{"compound": "NaMnAm₃Ti₃O₁₂", "space_group": "#1", "method": "r2SCAN+U", "average atomic basin volume of sodium from Bader analysis [Å3]": 8.2, "average atomic basin volume of manganese from Bader analysis [Å3]": 8.8, "average atomic basin volume of americium from Bader analysis [Å3]": 16.7, "average atomic basin volume of titanium from Bader analysis [Å3]": 6.8, "average atomic basin volume of oxygen from Bader analysis [Å3]": 12.4}
{"compound": "Na₂LiAs₂", "space_group": "#12", "method": "DFT (r2SCAN)", "closest As–As contact distance [angstrom]": 2.39, "shortest Li–As bond length [angstrom]": 2.62, "shortest Na–As bond length [angstrom]": 3.02}
{"compound": "Mg2NiSn2", "space_group": "C2/m", "system": "119Sn Mössbauer spectrum", "method": "DFT (r2SCAN)", "average isomer shift relative to CaSnO₃ or SnO₂ [mm/s]": 1.88}
{"compound": "Ag₂HgGeTe₄", "space_group": "#121", "method": "r2SCAN+rVV10", "reflectance at a wavelength of 450 nm [%]": 31, "reflectance at a wavelength of 550 nm [%]": 29, "reflectance at a wavelength of 633 nm [%]": 29, "reflectance at a wavelength of 650 nm [%]": 30}
{"compound": "YNiNpO₆", "space_group": "#163", "method": "r2SCAN+U", "average Bader charge of Y [e]": 2.33, "average Bader charge of Ni [e]": 1.35, "average Bader charge of Np [e]": 2.94, "average Bader charge of O [e]": -1.10}
{"compound": "FeCo₅Ir₆", "space_group": "#10", "method": "DFT (r2SCAN)", "average atomic basin volume of iron from Bader analysis [Å3]": 9.1, "average atomic basin volume of cobalt from Bader analysis [Å3]": 9.5, "average atomic basin volume of iridium from Bader analysis [Å3]": 16.1}
{"compound": "C₂₂H₁₄N₄O₄", "space_group": "#2", "method": "r2SCAN+rVV10", "C24 [GPa]": 3.7, "C25 [GPa]": -3.2, "C26 [GPa]": -17.4, "C34 [GPa]": 10.6, "C35 [GPa]": -3.7, "C36 [GPa]": -3.1}
{"compound": "Na₆SnO₅", "space_group": "#107", "method": "DFT (r2SCAN)", "E_form [eV per atom]": -1.6}